hexagonal aluminum arsenide (space group P6_3/mmc) (at 2 gigapascals) was studied in r2SCAN meta-GGA, where its density of states N(E) averaged over approximately E_F ± 0.2 eV equals 0.183 states/eV per atom and its mean Fermi speed equals 6.023 10⁵ m/s. Within DFT-LDA, rhombohedral PbSiCSn (space group R3m) (+0.75% [1-100]/[0001] shear strain) is found to have a density of states N(E) averaged over approximately E_F ± 0.2 eV of 0.313 states/eV per atom, a mean Fermi speed of 9.126 10⁵ m/s, an E(ε) − E(0) of -0.018 meV per atom and a shearing stress of -0.039 GPa. Within RPBE, Ti3Ta2Ru4Cu (space group P4mm) is found to have a density of states N(E) averaged over approximately E_F ± 0.2 eV of 0.464 states/eV per atom. orthorhombic HfTiN (space group Cmmm) (+3.6% [001] uniaxial strain) was studied in DFT (PBEsol), where its density of states N(E) averaged over approximately E_F ± 0.2 eV equals 0.483 states/eV per atom, its E(ε) − E(0) equals 19.54 meV per atom and its uniaxial tensile stress (negative in compression) equals 12.49 GPa. orthorhombic NbRh (space group Pmma) was studied in DFT (PBEsol), where its density of states N(E) averaged over approximately E_F ± 0.2 eV equals 1.010 states/eV per atom and its mean Fermi speed equals 4.031 10⁵ m/s. Within DFT (PBEsol), V3Mn3Sn2 (space group Pm) (at 5 GPa) is found to have a density of states N(E) averaged over approximately E_F ± 0.2 eV of 0.817 states/eV per atom, a spin polarization near E_F of 4.70 % and a largest single-site spin moment (m_max) of 1.446 Bohr magnetons. monoclinic SnPdTe2S2 (space group P2/m) was studied in DFT (PBEsol), where its density of states N(E) averaged over approximately E_F ± 0.2 eV equals 0.257 states/eV per atom. orthorhombic WMoN2 (space group Pmm2) (+1% [100] uniaxial strain) was studied in revTPSS (remark: doubtful: the average over energy may be far from the value at the Fermi level itself, and can even change the other way), where its density of states N(E) averaged over approximately E_F ± 0.2 eV equals 0.530 states/eV per atom.